First-principles data

Q: What does r2SCAN meta-GGA give for Sc6RhSb2 (space group P-62m)?
A: The magnetic moment on the rhodium atom is 0.15 Bohr magnetons.

Q: What does r2SCAN meta-GGA give for La2MgCo9 (space group R3m)?
A: The magnetic moment on the magnesium atom is -0.10 Bohr magnetons.

Q: What does r2SCAN meta-GGA give for Ti2CrIr (space group P4/mmm)?
A: The magnetic moment on the titanium atom is -0.36 Bohr magnetons, the magnetic moment on the chromium atom is 1.63 Bohr magnetons and the magnetic moment on the iridium atom is 0.08 Bohr magnetons.

Q: What does r2SCAN+rVV10 give for C4H10Cl4NbS2 (space group P21)?
A: The magnetic moment on the niobium atom is 0.56 Bohr magnetons.

Task: estimate the r2SCAN+U result for Rb2KWF6 (space group Fm-3m).
Answer: magnetic moment on the tungsten atom 1.49 Bohr magnetons and magnetic moment on the fluorine atom 0.04 Bohr magnetons

Task: estimate the r2SCAN meta-GGA result for Sr6RhZn2 (space group P21/c).
Answer: magnetic moment on the rhodium atom 0.05 Bohr magnetons and magnetic moment on the zinc atom 0.08 Bohr magnetons

Q: What does r2SCAN+U give for K2CuCoF6 (space group P4/mmm)?
A: The magnetic moment on the copper atom is -0.75 Bohr magnetons and the magnetic moment on the cobalt atom is 2.63 Bohr magnetons.

Task: estimate the r2SCAN+U result for Ra2MnNpO6 (space group Fm-3m).
Answer: magnetic moment on the manganese atom 4.15 Bohr magnetons, magnetic moment on the neptunium atom 1.29 Bohr magnetons and magnetic moment on the oxygen atom -0.04 Bohr magnetons

Task: estimate the r2SCAN meta-GGA result for FeNiIr2 (space group I-4m2).
Answer: magnetic moment on the iron atom 3.15 Bohr magnetons and magnetic moment on the nickel atom 0.62 Bohr magnetons

Q: What does r2SCAN meta-GGA give for Hf4Mn7Ge6 (space group Im-3m)?
A: The magnetic moment on the hafnium atom is -0.21 Bohr magnetons and the magnetic moment on the germanium atom is -0.04 Bohr magnetons.

Q: What does r2SCAN+rVV10 give for K3MnPu2S6 (space group C2/m)?
A: The magnetic moment on the manganese atom is 4.43 Bohr magnetons and the magnetic moment on the plutonium atom is 4.42 Bohr magnetons.

Q: What does r2SCAN+U give for Ni2CoO4 spinel (space group Fd-3m)?
A: The magnetic moment on the nickel atom is -1.33 Bohr magnetons, the magnetic moment on the cobalt atom is 2.71 Bohr magnetons and the magnetic moment on the oxygen atom is 0.19 Bohr magnetons.